First-principles data

According to BLYP, Cd$_2$MgSSe$_2$(100) surface (Immm, no. 71) (7.8 Å film) has an electron affinity of 4.4 eV.